orthorhombic GaBAsSb (Pmm2), pressure: 1.5 GPa by DFT-LDA => calculated bandgap 0.00 eV
tetragonal AgCuB₂S₄ (I-4) by HSE06 hybrid DFT => calculated bandgap 2.90 eV
monoclinic ZrSe₂Br₂ (C2/m), biaxially strained by -2.4% in the (001) plane by HSE06+D3 => calculated bandgap 2.10 eV
monoclinic arsenic triselenide (C2/m), under uniaxial strain of +1.5% in the [100] direction by evGW0@r2SCAN => calculated bandgap 1.18 eV [experiment: unstrained As2Se3 (amorphous): optical gap 1.76 eV (298 K, Tauc gap)]
AlB3N2As2 (Cmm2) by DFT (PBEsol) => calculated bandgap 0.00 eV
baddeleyite-type titanium dioxide (P2₁/c), biaxially strained by +1.5% in the (001) plane by B3PW91 => calculated bandgap 4.02 eV [experiment: unstrained TiO2 (phase not stated): band gap 3.0 eV (bulk)]
trigonal PbGaIO₆ (P312), biaxially strained by +1% in the (0001) plane by r2SCAN meta-GGA => calculated bandgap 2.20 eV
tetragonal SnGe₂ (I4₁/amd) by r2SCAN meta-GGA => calculated bandgap 0.00 eV
Y2OsAgC (P4/mmm) by HSE06 hybrid DFT => calculated bandgap 0.00 eV
trigonal Al₅GaN₆ (P3m1) by PBEsol+D3(BJ) => calculated bandgap 2.77 eV
trigonal HfAgKF₆ (P312) by TPSSh => calculated bandgap 4.68 eV
monoclinic ordered SnHgS₀.₅TeSe₀.₅ (Pm) by HSE06 hybrid DFT => calculated bandgap 0.00 eV
trigonal Sn₂Ti₃S₅Se₅ (P3m1), pressure: 4 GPa by rVV10 => calculated bandgap 0.00 eV
cubic platinum diselenide (Fd-3m), in the unit cell of PtS₂ by HSE12 => calculated bandgap 0.94 eV [experiment: PtSe2 (1T, P-3m1): band gap 0.62 eV (film, bilayer, scanning tunneling spectroscopy)]
InGa5As3Sb3 (P3m1), +0.8% biaxial strain in the (0001) plane by r2SCAN+D3(BJ)-ATM+SOC => calculated bandgap 0.00 eV
monoclinic GaNaSTe (Cc) by HSE06 hybrid DFT => calculated bandgap 2.94 eV
tetragonal RuMo₂Ti (I4/mmm), in the unit cell of TiTa₂Ru by HSE06 hybrid DFT => calculated bandgap 0.00 eV
monoclinic GaAl₃In₂As₄P₂ (Cm), pressure: 3 GPa by GW (G₀W₀@r2SCAN) => calculated bandgap 1.44 eV
NbMo2C2N (Amm2) by HISS => calculated bandgap 0.00 eV
Al3P2As (P3m1), +2.25% biaxial strain in the (0001) plane, other dimensions held by HSE06 hybrid DFT => calculated bandgap 2.19 eV
cubic InCuNiTi (F-43m) by HSEsol => calculated bandgap 0.00 eV
orthorhombic PdNiFe₂ (Cmmm) by HSE06 hybrid DFT => calculated bandgap 0.00 eV
orthorhombic Ga₂ZnRh₆Hf₃ (Immm) by HSE12 => calculated bandgap 0.00 eV
monoclinic ordered In₀.₅Ga₀.₅BiS (Cm), under +3.38% shear between [001] and [010] by HSE06+D3(BJ) => calculated bandgap 0.74 eV
orthorhombic CuZr₂P (Amm2) by HSE06 hybrid DFT => calculated bandgap 0.00 eV
rhombohedral ordered GaP₀.₆Sb₀.₄ (R3m), (11-20)-plane biaxial strain: +3%, cell clamped out of plane by HSE06 hybrid DFT => calculated bandgap 0.00 eV
trigonal ZnLiRbTe₂ (P3m1) by CAM-B3LYP => calculated bandgap 4.07 eV
orthorhombic HZnOF (Pnma), under +3% shear between [100] and [010] by HSE06 hybrid DFT => calculated bandgap 4.77 eV [experiment: unstrained HZnOF (Pna21): optical gap 3.25 eV (298 K, indirect transition assumed in Tauc analysis, UV-Vis Tauc plot)]
tetragonal PbCd₂SSeTe (I4mm) by DFT (PBEsol) => calculated bandgap 0.00 eV
orthorhombic RhV (Cmmm), under uniaxial strain of +1.6% in the [001] direction by HSE06 hybrid DFT => calculated bandgap 0.00 eV
tetragonal Ag₂BaSi₂ (I4/mmm) by HSE12s+SOC => calculated bandgap 0.00 eV
monoclinic ordered BeSn₀.₅Ge₀.₅PAs (C2) by DFT (PBEsol) => calculated bandgap 0.54 eV